Calculated properties

Ag4AuIn, thin film exposing the (100) face, about 13 Å thick (on the ordered crystal's own axes) by r²SCAN => work function φ 4.13 eV
D024 Pt3Ti, Cd incorporated on the Pt sublattice (site 1 of 2), 1 in 24 by r²SCAN+SOC => N(E) within ~0.4 eV of EF 0.561 states/eV per atom
BaNb4O6 (Cmmm), Ta incorporated on the Nb sublattice (5-fold site), 1 in 12 by PBEsol+DMFT => largest long-lived d-shell local moment in the paramagnetic state 0.161 μB, highest instantaneous on-site magnetic moment of the d electrons 1.546 μB
Ba2Mg6Si3 (P-62m) by HSE06 => N(E) within ~0.4 eV of EF 0.304 states/eV per atom
Br2ORb4 (I4/mmm), (100) facet, 13.5 Å film by HSE06 => mean nearest-neighbour (NN) spacing 2.934 angstrom, distance between the top and bottom atomic planes of the slab 11.60 angstrom, minimum nearest-neighbour distance 2.629 angstrom
TiSn2PtSe8 (P1), neutral Sn vacancy (site 2 of 2), 24-atom cell by rVV10 => average outward displacement of the defect's nearest neighbors -0.270 angstrom, maximum atomic displacement in the host lattice 1.678 angstrom
Ta2Mo (P-3m1), (11-20) surface, 9.1 Å film by LDA => N(E) within ~0.2 eV of EF 0.965 states/eV per atom
AsLaNNi2 (Cmcm) by MACE-MPA-0 (machine-learned potential) => cell volume per atom 14.6 Å^3/atom
C2GeInTi4 (P-6m2) by r²SCAN => computed bandgap energy 0.00 eV
AsNOTh2 (P2/m) by PBEsol => mean separation ⟨d⟩ between nitrogen and its 4 closest neighbors 2.379 angstrom
F7SrTa (P21/m), Se incorporated on the F sublattice (site 3 of 5), 1 in 28 by PBEsol => total spin magnetic moment of the cell 1 μB, max. atomic spin moment ms 0.632 μB
corundum-type vanadium(III) oxide, Cl incorporated on the O sublattice, 1 in 24 by r²SCAN (remark: doubtful: the cells may be in different spin or electronic states, so their differences needn't come from the stated change) => N(E) within ~0.4 eV of EF 0.489 states/eV per atom, spin polarization around the Fermi energy 58.84 %, total spin magnetic moment of the cell 23.05 μB, max. atomic spin moment ms 1.632 μB
BCrW (Pnma), (100) facet, 8.8 Å film by LDA (remark: doubtful: it includes the strain energy of another functional's geometry) => E_surf 3.92 J/m2
AuBi2Cs3Rb2 (R-3m) by optB88-vdW => electron effective mass m* 0.14 m0
Mo2P3 (C2/m) by r²SCAN => cell parameter a 12.78 angstrom, lattice constant b 3.182 angstrom, length of lattice vector c 9.295 angstrom, ρ 6.094 g/cm³, mean nearest-neighbour (NN) spacing 2.377 angstrom, ∠(a, c) of the conventional cell 124.8 deg
AsAuTe (C2/m), (001) facet, 6.6 Å film by LDA => ionization energy 4.59 eV
C2Hf4Si (Cmcm) by HSE06 => N(E) within ~0.4 eV of EF 0.295 states/eV per atom
ordered Sc2S0.5Te2.5 (C2/m) by MS-B86bl (remark: doubtful: it includes the strain energy of another functional's geometry) => enthalpy of formation -1.29 eV per atom
Ag2Au3In (P-6m2), neutral In monovacancy, 24-atom cell by PBEsol+D3(BJ) (remark: doubtful) => N(E) within ~0.4 eV of EF 0.345 states/eV per atom
barium polonide (BaPo) (Fm-3m) by HSE06 => speed of sound (longitudinal, polycrystalline) 2.784 km s⁻¹, polycrystalline transverse sound velocity 1.597 km s⁻¹, θD from elastic constants 147.1 K
Al2CuNi3 (P4/mmm), (110) facet, 6.1 Å film by r²SCAN+rVV10 => N(E) within ~0.2 eV of EF 0.435 states/eV per atom
BaPtBi3 (Pmn21), (010) surface, 19.6 Å film by PBEsol => E_surf 0.35 J/m2
NbO4Rh, thin film exposing the (001) face, about 13 Å thick (on the ordered crystal's own axes), with S for the outermost O by HSE06 => ionization energy 6.36 eV
D022 Pt3V (I4/mmm), (100) facet, 5.8 Å film by LDA => N(E) within ~0.2 eV of EF 1.257 states/eV per atom, spin polarization around the Fermi energy 24.99 %, max. atomic spin moment ms 1.388 μB